## (11-20) hexagonal EuCdPb surface (space group P6_3mc), slab thickness = 5.0 Å
HSEsol results
remark: doubtful
calculated E_gap: 0.34 eV

## Al2InSi3C3N3 (space group P31m)
HSE06 results
calculated E_gap: 4.10 eV

## hexagonal MgFe2 (space group P6_3/mmc)
HSE12 results
calculated E_gap: 0.00 eV

## CaCu2Al2 (space group I4/mmm)
HSE06 results
calculated E_gap: 0.00 eV

## orthorhombic NaCa3Bi2H (space group Immm)
r²SCAN results
calculated E_gap: 1.23 eV

## tetragonal Ni2MnFe (space group P4/mmm)
HSE06 results
calculated E_gap: 0.00 eV

## (101) tetragonal AgCuGa4 surface (space group P4/mmm), slab thickness = 13.7 Å
HSE06 results
calculated E_gap: 0.00 eV

## (100) tetragonal Ba5Sr4 surface (space group I4/mmm), slab thickness = 21.5 Å
HISS results
calculated E_gap: 0.00 eV

## Hf2TiNi (space group P4/mmm), (110) surface, 4.4 Å film
SG4 results
calculated E_gap: 0.00 eV

## (010) orthorhombic InAl4As3Sb2 surface (space group Imm2), slab thickness = 8.4 Å
HSE06 results
calculated E_gap: 1.40 eV

## (110) tetragonal Cr4Al surface (space group I4/m), slab thickness = 18.1 Å
HSE03 results
calculated E_gap: 0.00 eV

## (010) monoclinic La2PtGa surface (space group P2_1/m), slab thickness = 10.8 Å
r2SCAN+SOC results
calculated E_gap: 0.00 eV

## (100) tetragonal KNaSmNbO5 surface (space group P4/nmm), slab thickness = 5.6 Å
HSE06 results
calculated E_gap: 4.07 eV

## rhombohedral IrCo3Ni (space group R3m)
r²SCAN results
calculated E_gap: 0.00 eV

## (100) orthorhombic HfFeP surface (space group Pnma), slab thickness = 15.5 Å
r²SCAN results
calculated E_gap: 0.00 eV

## LaZnAl (space group Imm2)
HSEsol+SOC results
calculated E_gap: 0.00 eV